| Crystal | Symmetry | System | Theory | Remark | Result |
|---|---|---|---|---|---|
| monoclinic hafnium oxide | P21/c | Sn_Hf-V_O complex, at the O site with 3 Hf neighbors (average distance 2.08 Å), spin moment 1 μB in the -1 charge state and 0 μB in the -2 charge state | HSE06 hybrid DFT | the host also self-traps holes; such values missed their lab check | emission linewidth at 0 K for hole capture by the -2 charge state 0.46 eV |
| beta-silicon nitride | - | B_Si-H_i complex, total spin moment of 1 μB in the -1 charge state and 0 μB in the -2 charge state, with a metastable structure in the -1 charge state | HISS | it has rearranged away from the named sites; one charge is never the lowest (negative U); the pair isn't bound at some charges; such values missed their lab check | emission FWHM at 0 K for electron capture in charge state -1 0.73 eV; emission linewidth at 0 K for hole capture by the -2 charge state 0.70 eV |
| silicon-I | - | Ge_Si-H_i complex, total spin moment of 1 μB in the 0 charge state and 0 μB in the -1 charge state, with a metastable structure in the 0 charge state | r2SCAN meta-GGA | one charge is never the lowest (negative U); such values missed their lab check | emission FWHM at 0 K for electron capture in charge state 0 0.11 eV; emission linewidth at 0 K for hole capture by the -1 charge state 0.09 eV |
| zinc-blende silicon carbide | - | V_Si, total spin moment of 2 μB in the 0 charge state and 3 μB in the -1 charge state, with a metastable structure in the 0 charge state | r2SCAN meta-GGA | may be a broken-symmetry spin state; such values missed their lab check | emission FWHM at 0 K for electron capture in charge state 0 0.31 eV; emission linewidth at 0 K for hole capture by the -1 charge state 0.30 eV |
| wurtzite GaN | P63mc | vacancy of Ga, net spin 2 μB at charge -1 and 1 μB at charge -2 | HISS | such values missed their lab check | emission FWHM at 0 K for electron capture in charge state -1 0.45 eV; emission linewidth at 0 K for hole capture by the -2 charge state 0.43 eV |
| alpha-alumina | R-3c | Fe_Al, total spin moment of 2 μB in the +1 charge state and 3 μB in the 0 charge state, with a metastable structure in the 0 charge state | HISS | a lower electronic state was found; such values missed their lab check | emission FWHM at 0 K for electron capture in charge state +1 0.86 eV |
| alpha-quartz SiO2 | P3221 | interstitial Ag, net spin 1 μB at charge 0 and 0 μB at charge -1, in a metastable form at charge 0 | DD-r2SCAN | one charge is never the lowest (negative U); such values missed their lab check | emission FWHM at 0 K for electron capture in charge state 0 0.65 eV; emission linewidth at 0 K for hole capture by the -1 charge state 0.61 eV |